Computed values

Compound, Space group, Theory, Remark, Result, experiment
TiNb2CN2, P-6m2, SevenNet-l3i5 (machine-learned potential), -, "elastic constant C44 76.74 GPa; Poisson's ratio νH in the Hill approximation 0.305; longitudinal wave velocity of the polycrystalline aggregate 7.497 km s⁻¹; speed of sound (shear waves, polycrystal) 3.970 km s⁻¹; Debye temperature from elastic wave velocities 591.2 K", -
C₂SiTa, P6̄m2, PET-OMat-S (machine-learned potential), -, elastic constant C44 62.11 GPa; Poisson's ratio νH in the Hill approximation 0.396, -
La₂SSe₂, P3̄m1, SevenNet-l3i5 (machine-learned potential), doubtful: it relaxed to a cell whose proportions differ from the given one's by over 8%, "elastic constant C44 32.29 GPa; Poisson's ratio νH in the Hill approximation 0.409; longitudinal wave velocity of the polycrystalline aggregate 3.686 km s⁻¹; speed of sound (shear waves, polycrystal) 1.446 km s⁻¹; Debye temperature from elastic wave velocities 160.1 K", -
MgGeO2, R-3m, PET-OMAD-S (machine-learned potential), -, "elastic constant C44 108.6 GPa; Poisson's ratio νH in the Hill approximation 0.186; longitudinal wave velocity of the polycrystalline aggregate 7.659 km s⁻¹; speed of sound (shear waves, polycrystal) 4.759 km s⁻¹; Debye temperature from elastic wave velocities 697.6 K", -
InN₂Sc, P4̄m2, MACE-MPA-0 (machine-learned potential), -, "elastic constant C44 48.39 GPa; Poisson's ratio νH in the Hill approximation 0.343; longitudinal wave velocity of the polycrystalline aggregate 5.869 km s⁻¹; speed of sound (shear waves, polycrystal) 2.872 km s⁻¹; Debye temperature from elastic wave velocities 386.1 K", -
BTa₂, P3̄m1, PET-OMat-S (machine-learned potential), -, "elastic constant C44 80.84 GPa; Poisson's ratio νH in the Hill approximation 0.307; longitudinal wave velocity of the polycrystalline aggregate 4.826 km s⁻¹; speed of sound (shear waves, polycrystal) 2.547 km s⁻¹; Debye temperature from elastic wave velocities 347.1 K", "BTa2 (I4/mcm): Debye temperature 328 K (calorimetric, traces of γ-TaB, low-temperature specific heat)"
AgIr₂Rh, P3m1, PET-OMat-S (machine-learned potential), -, "elastic constant C44 53.64 GPa; Poisson's ratio νH in the Hill approximation 0.317; longitudinal wave velocity of the polycrystalline aggregate 4.475 km s⁻¹; speed of sound (shear waves, polycrystal) 2.315 km s⁻¹; Debye temperature from elastic wave velocities 312.2 K", -
Co₂HfSi₂, I4/mmm, PET-OMAD-S (machine-learned potential), -, "elastic constant C44 111.3 GPa; Poisson's ratio νH in the Hill approximation 0.268; longitudinal wave velocity of the polycrystalline aggregate 6.020 km s⁻¹; speed of sound (shear waves, polycrystal) 3.388 km s⁻¹; Debye temperature from elastic wave velocities 477.6 K", -
LiAg2Al, Fm-3m, PBEsol, -, "elastic constant C44 63.71 GPa; Poisson's ratio νH in the Hill approximation 0.310; longitudinal wave velocity of the polycrystalline aggregate 4.474 km s⁻¹; speed of sound (shear waves, polycrystal) 2.346 km s⁻¹; Debye temperature from elastic wave velocities 315.7 K", -
Al₃Cu, I4/mmm, PET-OMAD-S (machine-learned potential), -, "elastic constant C44 21.73 GPa; Poisson's ratio νH in the Hill approximation 0.361; longitudinal wave velocity of the polycrystalline aggregate 5.564 km s⁻¹; speed of sound (shear waves, polycrystal) 2.595 km s⁻¹; Debye temperature from elastic wave velocities 354.6 K", -
InAl2PAs2, I-4m2, PET-OMat-S+D3(BJ) (machine-learned potential), -, "elastic constant C44 44.88 GPa; Poisson's ratio νH in the Hill approximation 0.290; Vickers hardness predicted by an empirical model 5.219 GPa; longitudinal wave velocity of the polycrystalline aggregate 5.333 km s⁻¹; speed of sound (shear waves, polycrystal) 2.901 km s⁻¹; Debye temperature from elastic wave velocities 336.1 K", -
Tc, Fm-3m, PBEsol, -, "elastic constant C44 187.8 GPa; direction-averaged ωp 10.63 eV; (ρλ)_avg over directions 3.435 10⁻¹⁶ Ω m²; Poisson's ratio νH in the Hill approximation 0.298; longitudinal wave velocity of the polycrystalline aggregate 6.756 km s⁻¹; speed of sound (shear waves, polycrystal) 3.622 km s⁻¹", "Tc (hcp, P63/mmc): Poisson's ratio 0.31, longitudinal speed of sound 6220 m/s (polycrystal, 298 K), transverse speed of sound 3270 m/s (polycrystal, 298 K)"